r2SCAN predicts that the (100) surface of Mg3Sb2 (P2/m) has a surface energy σ of 0.42 J/m^2.
r2SCAN gives the (13-1) surface of YTiNbO6 (P21/c) a surface energy σ of 1.11 J/m^2.
r2SCAN gives a (103) slab of ScMo2C2H (Imm2) a surface energy σ of 1.61 J/m^2.
r2SCAN predicts that the (023) surface of CaIrO3 (Cmcm) has a surface energy σ of 1.53 J/m^2.
r2SCAN gives a (10-12) slab of Tc2CrC2 (P63/mmc) (spin polarization neglected) a surface energy σ of 3.37 J/m^2.
r2SCAN gives a (100) slab of TaHfBa2O6 (Fm-3m) a surface energy σ of 1.25 J/m^2.
r²SCAN+rVV10 gives a (11-24) slab of BiSnIn (P63/mmc) a surface energy σ of 0.51 J/m^2.
r2SCAN gives a (10-10) slab of Sn6Zn7K4Sb10 (R3m) (remark: may be polar) a surface energy σ of 0.45 J/m^2.